Computed values

Compound; Space group; Case; Method; Remark; Electron effective mass [m_e]
ordered CuHg2AlTe1.5Se2.5; Pm; -; r2SCAN; doubtful: the gap is so narrow that the bands may be inverted; 0.05
ordered Cs0.5Rb1.5Te0.5S0.5Se2; Cm; -; r2SCAN; -; 0.55
Ta3TeI7; P6_3mc; -; r²SCAN+D3(BJ)+SOC; -; 0.98
Sr5N2Se2; C2/m; -; r²SCAN+D4; -; 0.28
ordered Cd0.5Zn0.5GeO3; C2/c; -; PBEsol; -; 0.28
ordered Cs0.5K0.5TiO6I; C2; -; r2SCAN; -; 0.88
GeAsF5; P1; -; LDA; -; 1.36
HfZr3S8; R-3m; -; r²SCAN+D3(BJ); -; 0.48
KLiCrO4; I-4; -; PBEsol+U; doubtful; 5.26
Sn2Pt2SSe7; Cm; sheet, 1 layer; TASK; doubtful: the result may have an error that comes from the set-up or the analysis; 0.86
ordered Sn0.25Ge0.5Si0.25Te2; P-4; -; r2SCAN; doubtful: it relaxed to a cell whose proportions differ from the given one's by over 8%; 0.55
MoTe2; P-6m2; sheet, 4 layers; PBEsol; doubtful; 0.54
ordered Cd0.75Hg0.25S; Amm2; -; WC; -; 0.08
hafnium disulfide; R-3m; two-dimensional crystal, 2 layers; rVV10; -; 0.44
HfZrTiSiO8; I-4; -; WC; -; 2.34
Bi6Se4S2Te3; P-1; -; r2SCAN; -; 0.17
MgCu2SiSe4; I-42m; -; PBEsol; -; 0.11
Cd4AtCl7; P1; -; PBEsol; -; 0.42
Li2TlI3; P-4m2; -; r2SCAN; -; 0.48
ordered MgGa0.5In1.5O4; R3m; -; LAK; -; 0.26
Bi2Si2O7; C2/m; -; SG4; -; 0.75
ScGa2F9; P-3m1; -; r2SCAN; -; 0.59
lead(II) oxide; P6_3mc; two-dimensional crystal, 1 layer; vdW-DF-cx; -; 0.59
ordered Hf1.5Zr0.5Ni2GaBi; C2; -; SG4; -; 0.51